## monoclinic ZrO2 (P21/c), Cl on O's site next to Ta on Zr's site, charge -1, spin 1/2, on the O site with 3 Zr at a mean 2.09 Å, about C1 symmetry, nucleus: Zr with 6 O at 2.03 to 2.26 Å and 1 Cl at 2.60 Å, 3.64 Å from the atom with the most spin
HSE06 results
remark: hardly checked against measurements for such a metal; this charge is never the stable one; the isotropic part lacks core polarization
anisotropic component (A∥ − A_iso)/2 of the ⁹¹Zr hyperfine tensor: -0.93 MHz